DFT results

According to a tunnelling model on HSE06+SOC, sample 1 of silicon contacted by amorphous Ti₀.₆₂Si₀.₃₈ with the Si atom at site 3 of plane 2 (adjacent to 1 Ti and 4 Si) replaced by C has a log₁₀(ρc in Ω·cm²) of -8.85.
According to RPA (VASP), atomic oxygen on the Cu(111) surface has an O chemisorption energy at 1/4 ML of -1.66 eV, an adsorption energy E_ads of the O added between 1/4 and 1/2 ML of -0.136 eV and an adsorption energy E_ads of the O added between 1/2 and 1 ML of 1.21 eV.
According to DFT (r2SCAN), a Σ11(113) grain boundary in Ir with H in hole 1 and H in hole 2 and O for its roomy atom and Si for its tight atom, in a 2-fold cell has an energy of segregation per defect of -0.636 eV, an interfacial energy of the grain boundary of -1.06 J/m2 and an excess volume Vex of 1.53 angstrom.
At the LDA (SIESTA, on a learned potential's structure, single-ζ) level, a Σ11(113) rhodium grain boundary containing an interstitial hydrogen impurity at site 1 shows a specific resistance γR of 0.2387 fΩ m².
At the PET-MAD (a learned potential) level, B hopping along Si⁰-Si³⁺-S(for O) at a Si(110)/SiO2 interface, model A (entry 34: Si-Si 2.42 Å, Si-O-Si 143°) at -1.2% strain with charge +1 shows a net energy change on hopping of 0.603 eV and a migration barrier of 2.41 eV.
According to PET-MAD (a learned potential), Si hopping along Si⁴⁺-O-Si⁴⁺ in amorphous SiO2, model G (across 21: Si-O-Si 130°) has a net energy change on hopping of -0.518 eV and a migration barrier of 1.49 eV.
At the PET-MAD (a learned potential) level, the -2%-strained Ni(1 ML)/Pt(111) surface with adsorbed oxygen shows an O chemisorption energy at 1/4 ML of -4.38 eV, an adsorption energy E_ads of the O added between 1/4 and 1/2 ML of -3.75 eV, an adsorption energy E_ads of the O added between 1/2 and 1 ML of -2.41 eV and a vertical vibrational frequency of oxygen at a coverage of 1/4 monolayer of 464 cm^-1.
At the HSE06 (VASP) level, O2 on Ir(111), with oxygen at 1/2 ML (remark: may be unconverged) shows a work function prior to adsorption of O₂ of 6.43 eV.
At the PET-MAD (a learned potential) level, a Σ9(114) grain boundary in W, second form, with N in hole 1 shows an energy of segregation per defect of -1.93 eV and an excess volume Vex of 0.358 angstrom.
At the PET-MAD (a learned potential) level, a (10-13) grain boundary in Ru with S in hole 2 and S for its roomy atom shows an energy of segregation per defect of -0.458 eV, an interfacial energy of the grain boundary of -0.0361 J/m2 and an excess volume Vex of 1.30 angstrom.
At the PET-MAD (a learned potential) level, the S-doped Mo Σ19(116) grain boundary (dopants in interstitial positions 1 and 3) shows an energy of segregation per defect of -2.53 eV, an interfacial energy of the grain boundary of -0.772 J/m2 and an excess volume Vex of 0.767 angstrom.
According to PET-MAD (a learned potential), O2 on a monolayer of Pd on Au(111), with oxygen at 1/2 ML has an O₂ dissociation barrier height of 0.00 eV and a ΔE for dissociative adsorption of O₂ of -2.13 eV.